Simulation summary

Within r²SCAN+rVV10, (0001)-oriented wurtzite ZnO between short-circuited oxygen-terminated IrO$_2$(101) electrodes (8 cation planes thick, rutile IrO2 strained to fit the film, abrupt single-domain model, at the interface that the polarization points away from) (remark: not checked against measurements) is found to have an areal density of contacts from the film's Zn to the electrode's O of 5.5 per nm², a shortest length of contacts from the film's Zn to the electrode's O of 1.96 Å, a mean length of contacts from the film's Zn to the electrode's O of 1.99 Å, an areal density of contacts from the film's O to the electrode's Ir of 8.3 per nm², a shortest length of contacts from the film's O to the electrode's Ir of 1.96 Å and a mean length of contacts from the film's O to the electrode's Ir of 2.01 Å.